SmPdP (P63/mmc), (11-20) surface, 4.1 Å film by DFT (PBEsol) -> work function 3.8 eV
tetragonal Au2Sc2Mg (100) (P4/mbm), 19.1 Å thick by hybrid DFT (HSE06) (remark: doubtful: it includes the strain energy of another functional's geometry) -> surface energy 1.5 J/m2
orthorhombic NiHfGe (010) (Pnma), 9.6 Å thick by r²SCAN+rVV10 -> work function 4.5 eV
PtCuAl (F-43m), (110) surface, 10.2 Å film by vdW-DF-cx -> density of states within about 0.2 eV of the Fermi level 0.357 states/eV per atom
orthorhombic PtWTa2 (Ama2) by BEEF-vdW -> density of states within about 0.4 eV of the Fermi level 1.010 states/eV per atom, energy of mixing from W3Pt and Ta3Pt in the Pm-3n structure -6.745 meV/atom
rhombohedral NiFe8Y2La (R3m) by DFT (PBEsol) -> spin polarisation near the Fermi level -32.01 %, largest spin moment on one atom 2.343 μB, energy of mixing from LaY2Ni9 and LaY2Fe9 in the R-3m structure 16.77 meV/atom
RuB2, (110) thin film, thickness ≈ 7 Å, C substituted for the outermost B by hybrid DFT (HSE06) -> calculated band gap 0.0 eV
cubic RhRuHf2 (110) (Fm-3m), 9.1 Å thick by r²SCAN+rVV10+SOC -> work function 4.4 eV
monoclinic FeB2O4 (C2/c), copper substitutional on iron, sublattice concentration 1/4 by r²SCAN0 (remark: not the ground state; doubtful) -> calculated widest gap near the Fermi level 2.466 eV
fluorite-type HgF2 (110), 15.7 Å thick by hybrid DFT (HSE06) -> ionization energy 8.4 eV
trigonal Sn3Mg4Ge3O16 (P3m1) by B3LYP -> calculated widest gap near the Fermi level 4.472 eV, calculated gap between filled and empty levels 4.472 eV
monoclinic Hg2CdS3 (C2), neutral interstitial copper, calculated in a cell of 24 atoms by r²SCAN+D3(BJ) -> calculated widest gap near the Fermi level 0.720 eV, calculated gap between filled and empty levels 0.000 eV
orthorhombic TiHfGe2O8 (Pmmm), sulfur substitutional on oxygen (next to 2 Ge and 1 Ti), sublattice concentration 1/32 by DFT (r2SCAN) -> calculated widest gap near the Fermi level 1.703 eV, calculated gap between filled and empty levels 1.703 eV
orthorhombic PbO2 (100) (Pnma), 8.1 Å thick by MACE-MPA-0 (machine-learned potential) -> surface energy 0.5 J/m2
AlB2-type CrB2, aluminum substitutional on chromium, 25% Al substitution by DFT (PBEsol) -> density of states within about 0.4 eV of the Fermi level 0.513 states/eV per atom, spin polarisation near the Fermi level 27.84 %, net spin moment of the cell 2.712 μB, largest spin moment on one atom 0.901 μB
monoclinic SiP2O7 (P2_1/c), neutral interstitial oxygen, supercell size: 40 atoms, reference: pure elements by PBEsol+D3(BJ) (remark: doubtful: it includes the strain energy of another functional's geometry) -> formation energy 2.6 eV